Simulation summary

PBEsol, with HSE06's band energies gives TlSbO3 in R-3 a weighted hole mobility, the mobility times the density-of-states mass to the power 3/2 of 19 cm²/(V s) and a hole mobility in the basal plane, where the crystal is tetragonal, trigonal or hexagonal of 21 cm²/(V s).
PBEsol, with HSE06's band energies predicts that ordered AgIn0.5Al0.5O2 in No. 164 has a weighted hole mobility, the mobility times the density-of-states mass to the power 3/2 of 500 cm²/(V s) and a hole mobility in the basal plane, where the crystal is tetragonal, trigonal or hexagonal of 14 cm²/(V s).
PBEsol, with HSE06's band energies gives germanium disulfide in No. 137 a weighted hole mobility, the mobility times the density-of-states mass to the power 3/2 of 180 cm²/(V s) and a hole mobility in the basal plane, where the crystal is tetragonal, trigonal or hexagonal of 16 cm²/(V s).
PBEsol, with HSE06's band energies gives aluminum monotelluride in No. 194 a weighted hole mobility, the mobility times the density-of-states mass to the power 3/2 of 72 cm²/(V s) and a hole mobility in the basal plane, where the crystal is tetragonal, trigonal or hexagonal of 93 cm²/(V s).
PBEsol, with HSE06's band energies predicts that BeCd4Te5 in No. 82 has a weighted hole mobility, the mobility times the density-of-states mass to the power 3/2 of 62 cm²/(V s) and a hole mobility in the basal plane, where the crystal is tetragonal, trigonal or hexagonal of 110 cm²/(V s).
PBEsol, with HSE06's band energies predicts that GaZn2AgSe4 in No. 121 has a weighted hole mobility, the mobility times the density-of-states mass to the power 3/2 of 50 cm²/(V s) and a hole mobility in the basal plane, where the crystal is tetragonal, trigonal or hexagonal of 66 cm²/(V s).
PBEsol, with HSE06's band energies predicts that ordered In1.5Al0.5O3 in No. 148 has a weighted hole mobility, the mobility times the density-of-states mass to the power 3/2 of 120 cm²/(V s) and a hole mobility in the basal plane, where the crystal is tetragonal, trigonal or hexagonal of 3 cm²/(V s).
PBEsol, with HSE06's band energies predicts that aluminum monoselenide in No. 194 has a weighted hole mobility, the mobility times the density-of-states mass to the power 3/2 of 90 cm²/(V s) and a hole mobility in the basal plane, where the crystal is tetragonal, trigonal or hexagonal of 14 cm²/(V s).
PBEsol, with HSE06's band energies predicts that MgBeTe2 in I-42d has a weighted hole mobility, the mobility times the density-of-states mass to the power 3/2 of 58 cm²/(V s) and a hole mobility in the basal plane, where the crystal is tetragonal, trigonal or hexagonal of 100 cm²/(V s).
PBEsol, with HSE06's band energies predicts that Al2Mg2Se4S in No. 164 has a weighted hole mobility, the mobility times the density-of-states mass to the power 3/2 of 33 cm²/(V s) and a hole mobility in the basal plane of 39 cm²/(V s).
PBEsol, with HSE06's band energies gives rhombohedral indium oxide a weighted hole mobility, the mobility times the density-of-states mass to the power 3/2 of 240 cm²/(V s) and a hole mobility in the basal plane, where the crystal is tetragonal, trigonal or hexagonal of 3 cm²/(V s).
PBEsol, with HSE06's band energies predicts that ordered CuIn0.5Al0.5O2 in No. 164 has a weighted hole mobility, the mobility times the density-of-states mass to the power 3/2 of 360 cm²/(V s) and a hole mobility in the basal plane, where the crystal is tetragonal, trigonal or hexagonal of 17 cm²/(V s).